Calculated properties

Compound	Symmetry	Case	Method	Remark	Surface energy per unit area [J/m²]
hexagonal Ni$_{5}$Pd	P$\bar{6}$2m	(10$\bar{1}$0) face, 3.8 Å thick film	HSE06	doubtful: it includes the strain energy of another functional's geometry	1.6
tetragonal GaNb$_{4}$Ge	P4/mcc	(1 0 1) face, 6.0 Å thick film	PET-OMAD-S (machine-learned potential)	-	2.2
hexagonal Cu$_{4}$Hf$_{3}$Si$_{2}$	P$\bar{6}$2m	(10$\bar{1}$0) face, 16.2 Å thick film	MACE-MPA-0 (machine-learned potential)	-	2.1
Ta2NbRu	Fm-3m	(110) surface, 9.0 Å film	r²SCAN+SOC	-	2.7
Zr6IrCu5	Cmmm	(010) surface, 13.6 Å film	PBEsol	doubtful: the cells may differ in a second way, such as a distortion that only some of them made, so their differences needn't come from the stated change	1.8
orthorhombic Ag$_{2}$AsSe$_{3}$	Imm2	(0 1 0) face, 18.0 Å thick film	BLYP	doubtful: it includes the strain energy of another functional's geometry	0.2
rhombohedral CoRu$_{4}$	R$\bar{3}$m	(10$\bar{1}$1) face, 9.1 Å thick film	PET-OMat-S (machine-learned potential)	-	2.7
trigonal BeMgSe$_{2}$	P3m1	(11$\bar{2}$0) face, 11.6 Å thick film	SevenNet-l3i5 (machine-learned potential)	-	0.2